First-principles data

With binary-encounter-Bethe (BEB) theory on G0W0 levels//ωB97X-D3(BJ), we obtain for gaseous AsH2I (name: iodoarsine) (remark: not checked against measurements) a total electron-impact ionization cross section at 10 eV of 0.170 Å², a total electron-impact ionization cross section at 12 eV of 1.23 Å², a total electron-impact ionization cross section at 15 eV of 3.26 Å², a total electron-impact ionization cross section at 20 eV of 6.01 Å², a total electron-impact ionization cross section at 30 eV of 9.18 Å² and a total electron-impact ionization cross section at 50 eV of 10.8 Å². Calculations on Hf on Al's site next to Si on Al's site in alpha-Al2O3 [R-3c] (charge -1, spin 1/2, about C3 symmetry, nucleus: O with 4 Al at 1.83 to 1.99 Å, 4.14 Å from the atom with the most spin, mean of 3 alike) with PBEsol on HSE06 geometries (remark: this charge is never the stable one) yield an isotropic ¹⁷O hyperfine coupling a of -8.82 MHz, an axial ¹⁷O hyperfine coupling b (A∥ = a + 2b) of -0.47 MHz, a quadrupole coupling eQVzz/h of ¹⁷O of 2.00 MHz and a net spin on the atom (in its Voronoi cell) of 0.004 electrons. With HSE06, we obtain for Cr at the C position in Si2CN4 [Aea2] (remark: a charge may not be stable; the carriers may be the host's own; a further charge may be stable; this method missed its lab check) a lowest stable charge of -4 e. Calculations on an O atom (bonded to 3 In and 1 Zn; 3.32 Å from the defect) at an O vacancy (charge 0; the missing O was bonded to 2 In and 1 Zn; nearest metals In at 1.7 Å, In at 2.2 Å, Zn at 2.4 Å, In at 3.0 Å and In at 3.1 Å) in amorphous indium gallium zinc oxide with an atomic ratio of In:Ga:Zn = 2:1:3 with r²SCAN (remark: not checked against measurements; a learned potential made the glass; with the core hole its sign may differ) yield an initial-state O 1s binding-energy shift (relative to its element's mean in the defect-free film) of 0.41 eV and an initial-state O 1s binding-energy shift (relative to the same atom without the defect) of -0.06 eV. With PBE0-D3(BJ)/SMD//B3LYP-D4, we obtain for Si–O bond cleavage by aqueous H2F3⁻ at Si(OH)2-O in the Si(OH)2O(SiH2O)2 ring (a cluster model of strained SiO2) (3 further explicit waters, etchant at 1 mol/L, associative path) (remark: this method missed its lab check) a Gibbs energy barrier at 25 °C (largest rise from the reactants or any minimum reached first) of 53.1 kJ/mol and a log10 of the Eyring rate per bond in s⁻¹ (25 °C, 1 mol/L of etchant) of 3.5. Calculations on an O atom (bonded to 2 In and 1 Ga; 3.90 Å from the defect) at an O vacancy holding one H (charge +1; as H on metal; the missing O was bonded to 2 In and 1 Ga; nearest metals In at 1.9 Å, Ga at 2.0 Å, In at 2.5 Å, In at 3.4 Å and In at 3.4 Å) in amorphous In-Ga oxide (In:Ga = 2:1) with LAK on r2SCAN geometries (remark: such values missed their lab check; a learned potential made the glass) yield a quadrupole coupling C_Q of ¹⁷O of 4.27 MHz. Calculations on an interstitial Ar atom in argutite (GeO2) (in the lowest form on its migration path) with PBEsol (remark: not checked against measurements) yield a lowest principal value of the elastic dipole (positive if it expands the crystal) (charge 0) of 15.9 eV, a middle principal value of the elastic dipole (positive if it expands the crystal) (charge 0) of 32.6 eV and a highest principal value of the elastic dipole (positive if it expands the crystal) (charge 0) of 32.6 eV. Calculations on (Ca, Sn)-codoped GaN in the rocksalt structure (8.33% and 8.33% of cation sites, respectively) (stress-free, one quasi-random Ga40Ca4Sn4N48 cell) with r2SCAN+rVV10 yield a volume per cation site of 20.07 Å³. Calculations on a Cl atom (bonded to Si, and to Ti of the surface; Cl-Si 2.35 Å, Cl-surface Ti 2.52 Å; one of 2 alike) of intact adsorbed SiMeCl3 on bare TiN (100) substrate (coverage 0.86 per nm²) with r2SCAN+rVV10 (remark: at best metastable, as a reacted form is lower) yield a height above the adsorbate-free surface's top heavy atom of 2.4 Å. Calculations on a Hf atom (in C9H24HfN3; bonded to 3 N, and to 3 O of the surface) of the adsorbed product of the step O-H* + Hf(NEtMe)4 → O-Hf(NEtMe)3* + HNEtMe on (-111)-oriented monoclinic ZrO2 with a hydroxylated surface holding 2.3 terminal OH, 2.3 bridged OH and 2.3 H2O per square nanometre (coverage 0.75 per nm²) with PBEsol ΔSCF on r2SCAN+rVV10 geometries (remark: not checked against measurements; the product may have lower forms; less sure for a transition metal in a compound) yield a core-level Hf 4f7/2 binding-energy shift (relative to Hf bonded to 4 N in gaseous Hf(NEtMe)4) of 0.29 eV. With r²SCAN, we obtain for cleavage on the (100) plane of VAl3 [I4/mmm] (D022 structure, cut between atomic planes 1.87 Å apart, with V and Al outermost on both sides) (remark: r2SCAN probably overstates the clean faces' magnetism) a largest atomic magnetic moment (at a rigid opening of 0.49 Å) of 0.42 μB, a largest atomic magnetic moment (at a rigid opening of 0.6 Å) of 0.90 μB, a largest atomic magnetic moment (at a rigid opening of 0.8 Å) of 1.66 μB, a largest atomic magnetic moment (at a rigid opening of 1.05 Å) of 1.80 μB, a largest atomic magnetic moment (at a rigid opening of 1.4 Å) of 1.87 μB and a largest atomic magnetic moment (at a rigid opening of 1.9 Å) of 1.81 μB. Calculations on vacancy-mediated migration of In in NiSi2 [Fm-3m] (on Si's site, paired with a vacancy of Si) with PBEsol on r2SCAN geometries (remark: not checked against measurements) yield a solute-vacancy binding energy (positive if they attract) of 0.17 eV.